Simulation summary

When a Ga atom (bonded to 4 O; 3.96 Å from the defect) at interstitial H (charge -1; as a hydroxyl; nearest metals Zn at 2.4 Å, Zn at 2.4 Å, Ga at 2.6 Å, In at 2.9 Å and In at 3.5 Å) in reduced-density amorphous InGaZnO$_{4}$ (ρ = 5.24 g cm⁻³) is calculated with r²SCAN (remark: not checked against measurements; a learned potential made the glass; it may ionize in a larger cell; metals trap two of the electrons, and in HSE06 such forms are almost never as stable as charge +1; without the cell's charged background, about 0.2 eV higher per unit of positive charge; with the core hole its sign may differ), the initial-state Ga 1s core-level binding energy shift relative to the Ga average in the defect-free film is 0.11 eV and the Ga 1s BE shift (initial state only, same atom, defective minus pristine) is 0.00 eV. We ran r²SCAN on a Ga atom (bonded to 4 O; 4.00 Å from the defect) at interstitial H (charge +1; as a hydroxyl; nearest metals Ga at 2.3 Å, Zn at 2.5 Å, In at 2.5 Å, Ga at 2.6 Å and Zn at 2.9 Å) in amorphous multicomponent oxide with In, Ga and Zn cations in a mole ratio of 2:1:2 (remark: not checked against measurements; a learned potential made the glass; without the cell's charged background, about 0.2 eV higher per unit of positive charge; with the core hole its sign may differ) and found that its initial-state Ga 1s core-level binding energy shift relative to the Ga average in the defect-free film is -0.20 eV and its Ga 1s BE shift (initial state only, same atom, defective minus pristine) is 0.12 eV. When a Ga atom (bonded to 5 O; 2.56 Å from the defect) at interstitial H (charge -1; as a hydroxyl; nearest metals Zn at 2.5 Å, Ga at 2.5 Å, Ga at 2.6 Å, Ga at 2.8 Å and Ga at 3.2 Å) in amorphous multicomponent oxide with In, Ga and Zn cations in a mole ratio of 2:3:1 is calculated with r²SCAN (remark: not checked against measurements; a learned potential made the glass; metals trap two of the electrons, and in HSE06 such forms are almost never as stable as charge +1; without the cell's charged background, about 0.2 eV higher per unit of positive charge; with the core hole its sign may differ), the initial-state Ga 1s core-level binding energy shift relative to the Ga average in the defect-free film is 0.02 eV and the Ga 1s BE shift (initial state only, same atom, defective minus pristine) is 0.21 eV. We ran r²SCAN on a Ga atom (bonded to 4 O; 3.79 Å from the defect) at an O vacancy holding one H (charge +1; as H on metal; the missing O was bonded to 3 In and 1 Ga; nearest metals In at 2.1 Å, In at 2.4 Å, In at 2.5 Å, Ga at 3.2 Å and Ga at 3.4 Å) in amorphous indium gallium oxide with an atomic In:Ga ratio of 3:1 (remark: not checked against measurements; a learned potential made the glass; includes a lasting rearrangement of the glass; without the cell's charged background, about 0.2 eV higher per unit of positive charge; with the core hole its sign may differ) and found that its initial-state Ga 1s core-level binding energy shift relative to the Ga average in the defect-free film is -0.39 eV and its Ga 1s BE shift (initial state only, same atom, defective minus pristine) is -0.18 eV. We ran r²SCAN on a Ga atom (bonded to 4 O; 3.81 Å from the defect) at an O vacancy holding one H (charge +1; as H on metal; the missing O was bonded to 3 Ga; nearest metals Ga at 1.7 Å, Ga at 1.8 Å, Ga at 2.4 Å, Ga at 3.0 Å and Ga at 3.1 Å) in a-Ga$_{2}$O$_{3}$ (remark: not checked against measurements; a learned potential made the glass; includes a lasting rearrangement of the glass; without the cell's charged background, about 0.2 eV higher per unit of positive charge; with the core hole its sign may differ) and found that its initial-state Ga 1s core-level binding energy shift relative to the Ga average in the defect-free film is 0.00 eV and its Ga 1s BE shift (initial state only, same atom, defective minus pristine) is 0.14 eV. When a Ga atom (neighbours O at 1.83, 1.84, 1.84 and 1.88 Å; nearest metal Ga at 3.17 Å) in amorphous Ga-Zn oxide (Ga:Zn = 2:1) (defect-free, quenched sample 2) is calculated with r²SCAN (remark: not checked against measurements; a learned potential made the glass), the initial-state Ga 1s core-level binding energy shift relative to the Ga average in the defect-free film is 0.25 eV. We ran r²SCAN on a Ga atom (with a share of the trapped electrons; neighbours O at 1.84, 1.85 and 1.97 Å; nearest metal Ga at 2.46 Å; 1.34 Å from the defect) at an O vacancy (charge 0; the missing O was bonded to 1 In and 2 Ga; nearest metals Ga at 1.3 Å, Ga at 1.6 Å, In at 2.2 Å, In at 3.4 Å and Ga at 3.4 Å) in amorphous multicomponent oxide with In, Ga and Zn cations in a mole ratio of 1:4:1 (remark: not checked against measurements; a learned potential made the glass; with the core hole its sign may differ) and found that its initial-state Ga 1s core-level binding energy shift relative to the Ga average in the defect-free film is -0.03 eV and its Ga 1s BE shift (initial state only, same atom, defective minus pristine) is 0.27 eV. When a Ga atom (bonded to 4 O; 3.50 Å from the defect) at an O vacancy holding one H (charge +1; as H on metal; the missing O was bonded to 2 In and 1 Ga; nearest metals In at 2.1 Å, In at 2.4 Å, Zn at 2.6 Å, Ga at 2.7 Å and Zn at 3.1 Å) in amorphous multicomponent oxide with In, Ga and Zn cations in a mole ratio of 2:1:1 is calculated with r²SCAN (remark: not checked against measurements; a learned potential made the glass; without the cell's charged background, about 0.2 eV higher per unit of positive charge; with the core hole its sign may differ), the initial-state Ga 1s core-level binding energy shift relative to the Ga average in the defect-free film is 0.27 eV and the Ga 1s BE shift (initial state only, same atom, defective minus pristine) is 0.04 eV. When a Ga atom (bonded to 5 O; to 4 O without the defect; 2.76 Å from the defect) at interstitial H (charge -1; as H on metal; nearest metals Ga at 1.6 Å, Ga at 2.4 Å, Zn at 2.4 Å, Ga at 2.8 Å and Zn at 2.9 Å) in amorphous multicomponent oxide with In, Ga and Zn cations in a mole ratio of 1:3:2 is calculated with r²SCAN (remark: not checked against measurements; a learned potential made the glass; usually not the lowest form at this charge; includes a lasting rearrangement of the glass; without the cell's charged background, about 0.2 eV higher per unit of positive charge; with the core hole its sign may differ), the initial-state Ga 1s core-level binding energy shift relative to the Ga average in the defect-free film is 0.11 eV and the Ga 1s BE shift (initial state only, same atom, defective minus pristine) is -0.02 eV. When a Ga atom (bonded to 4 O; 3.79 Å from the defect) at an O vacancy holding two H (charge 0; as two H on metals; the missing O was bonded to 2 Ga and 1 Zn; nearest metals Ga at 1.8 Å, Zn at 1.9 Å, Ga at 2.2 Å, Zn at 3.2 Å and Ga at 3.2 Å) in amorphous gallium zinc oxide with an atomic Ga:Zn ratio of 1:1 is calculated with r²SCAN (remark: not checked against measurements; a learned potential made the glass; with the core hole its sign may differ), the initial-state Ga 1s core-level binding energy shift relative to the Ga average in the defect-free film is -0.15 eV and the Ga 1s BE shift (initial state only, same atom, defective minus pristine) is -0.22 eV. We ran r²SCAN on a Ga atom (bonded to 4 O; to 5 O without the defect; 2.64 Å from the defect) at an O vacancy holding two H (charge +2; as one H on metal and a hydroxyl; the missing O was bonded to 2 Ga and 2 Zn; nearest metals Ga at 1.8 Å, Zn at 2.2 Å, Ga at 2.3 Å, Zn at 2.5 Å and Ga at 3.2 Å) in amorphous Ga-Zn oxide (Ga:Zn = 5:1) (remark: not checked against measurements; a learned potential made the glass; without the cell's charged background, about 0.2 eV higher per unit of positive charge; with the core hole its sign may differ) and found that its initial-state Ga 1s core-level binding energy shift relative to the Ga average in the defect-free film is -0.07 eV and its Ga 1s BE shift (initial state only, same atom, defective minus pristine) is 0.32 eV. We ran r²SCAN on a Ga atom (neighbours O at 1.91, 1.93, 2.00 and 2.10 Å; H at 1.57 Å; nearest metal Ga at 3.09 Å; 1.57 Å from the defect) at an O vacancy holding one H (charge -1; as H on metal; the missing O was bonded to 1 In and 2 Ga; nearest metals Ga at 1.9 Å, In at 2.0 Å, Ga at 2.4 Å, Ga at 3.4 Å and Ga at 3.6 Å) in amorphous indium gallium oxide with an atomic In:Ga ratio of 1:5 (remark: not checked against measurements; a learned potential made the glass; metals trap two of the electrons, and in HSE06 such forms are almost never as stable as charge +1; without the cell's charged background, about 0.2 eV higher per unit of positive charge; with the core hole its sign may differ) and found that its initial-state Ga 1s core-level binding energy shift relative to the Ga average in the defect-free film is 0.03 eV and its Ga 1s BE shift (initial state only, same atom, defective minus pristine) is 0.01 eV. We ran r²SCAN on a Ga atom (bonded to 5 O; 3.82 Å from the defect) at an O vacancy holding one H (charge +1; as H on metal; the missing O was bonded to 2 In and 1 Ga; nearest metals Ga at 1.6 Å, In at 2.1 Å, In at 2.9 Å, In at 3.1 Å and Ga at 3.2 Å) in amorphous multicomponent oxide with In, Ga and Zn cations in a mole ratio of 4:2:3 (remark: not checked against measurements; a learned potential made the glass; without the cell's charged background, about 0.2 eV higher per unit of positive charge; with the core hole its sign may differ) and found that its initial-state Ga 1s core-level binding energy shift relative to the Ga average in the defect-free film is -0.32 eV and its Ga 1s BE shift (initial state only, same atom, defective minus pristine) is -0.06 eV. We ran r²SCAN on a Ga atom (bonded to 4 O; to 5 O without the defect; 3.69 Å from the defect) at interstitial H (charge -1; as a hydroxyl; nearest metals Ga at 2.3 Å, In at 2.5 Å, In at 2.7 Å, In at 2.9 Å and Zn at 3.2 Å) in amorphous multicomponent oxide with In, Ga and Zn cations in a mole ratio of 2:2:1 (remark: not checked against measurements; a learned potential made the glass; metals trap two of the electrons, and in HSE06 such forms are almost never as stable as charge +1; without the cell's charged background, about 0.2 eV higher per unit of positive charge; with the core hole its sign may differ) and found that its initial-state Ga 1s core-level binding energy shift relative to the Ga average in the defect-free film is 0.04 eV and its Ga 1s BE shift (initial state only, same atom, defective minus pristine) is -0.04 eV. We ran r²SCAN on a Ga atom (bonded to 4 O; to 5 O without the defect; 2.25 Å from the defect) at an O vacancy holding two H (charge +2; as one H on metal and a hydroxyl; the missing O was bonded to 2 In, 1 Ga and 1 Zn; nearest metals In at 2.0 Å, In at 2.2 Å, Ga at 2.2 Å, Zn at 2.9 Å and Ga at 3.4 Å) in amorphous multicomponent oxide with In, Ga and Zn cations in a mole ratio of 3:1:2 (remark: not checked against measurements; a learned potential made the glass; without the cell's charged background, about 0.2 eV higher per unit of positive charge; with the core hole its sign may differ) and found that its initial-state Ga 1s core-level binding energy shift relative to the Ga average in the defect-free film is 0.36 eV and its Ga 1s BE shift (initial state only, same atom, defective minus pristine) is 0.24 eV. We ran r²SCAN on a Ga atom (bonded to 5 O; 3.78 Å from the defect) at an O vacancy holding two H (charge +2; as one H on metal and a hydroxyl; the missing O was bonded to 4 Ga; nearest metals Ga at 1.8 Å, Ga at 2.0 Å, Ga at 2.2 Å, Ga at 2.2 Å and Ga at 3.3 Å) in amorphous indium gallium oxide with an atomic In:Ga ratio of 1:2 (remark: not checked against measurements; a learned potential made the glass; without the cell's charged background, about 0.2 eV higher per unit of positive charge; with the core hole its sign may differ) and found that its initial-state Ga 1s core-level binding energy shift relative to the Ga average in the defect-free film is 0.01 eV and its Ga 1s BE shift (initial state only, same atom, defective minus pristine) is 0.02 eV. When a Ga atom (bonded to 4 O and 1 H; to 4 O without the defect; 1.70 Å from the defect) at interstitial H (charge -1; as H on metal; nearest metals Zn at 1.7 Å, Ga at 1.7 Å, Zn at 2.9 Å, Zn at 3.0 Å and In at 3.3 Å) in amorphous multicomponent oxide with In, Ga and Zn cations in a mole ratio of 1:1:2 is calculated with r²SCAN (remark: not checked against measurements; a learned potential made the glass; usually not the lowest form at this charge; includes a lasting rearrangement of the glass; without the cell's charged background, about 0.2 eV higher per unit of positive charge; with the core hole its sign may differ), the initial-state Ga 1s core-level binding energy shift relative to the Ga average in the defect-free film is -0.28 eV and the Ga 1s BE shift (initial state only, same atom, defective minus pristine) is -0.27 eV. We ran r²SCAN on a Ga atom (with a share of the trapped electrons; neighbours O at 1.84, 1.86 and 1.89 Å; nearest metal In at 2.67 Å; 4.7 Å from the defect) at interstitial H (charge -1; as a hydroxyl; nearest metals Ga at 2.4 Å, In at 2.5 Å, Ga at 3.0 Å, In at 3.3 Å and Ga at 3.3 Å) in amorphous multicomponent oxide with In, Ga and Zn cations in a mole ratio of 1:2:1 (remark: not checked against measurements; a learned potential made the glass; metals trap two of the electrons, and in HSE06 such forms are almost never as stable as charge +1; includes a lasting rearrangement of the glass; without the cell's charged background, about 0.2 eV higher per unit of positive charge; with the core hole its sign may differ) and found that its initial-state Ga 1s core-level binding energy shift relative to the Ga average in the defect-free film is 0.27 eV and its Ga 1s BE shift (initial state only, same atom, defective minus pristine) is 0.33 eV. We ran r²SCAN on a Ga atom (bonded to 4 O; 2.37 Å from the defect) at interstitial H (charge +1; as a hydroxyl; nearest metals Ga at 2.4 Å, In at 2.7 Å, Ga at 2.8 Å, In at 2.9 Å and In at 3.1 Å) in amorphous indium gallium oxide with an atomic In:Ga ratio of 1:1 (remark: not checked against measurements; a learned potential made the glass; includes a lasting rearrangement of the glass; without the cell's charged background, about 0.2 eV higher per unit of positive charge; with the core hole its sign may differ) and found that its initial-state Ga 1s core-level binding energy shift relative to the Ga average in the defect-free film is 0.23 eV and its Ga 1s BE shift (initial state only, same atom, defective minus pristine) is 0.12 eV.